Computed values

- zinc-blende GaP (space group F-43m), Mo on Ga's site, charge -1, atom: P with 1 Mo at 2.34 Å and 3 Ga at 2.36 Å, 2.3 Å from the defect: PBEsol ΔSCF on r2SCAN geometries (remark: such values missed their lab check, which had only other elements; one k-point can split like atoms by about 0.3 eV) E_B(P 2p) − E_B(P 2p, perfect crystal) -0.51 eV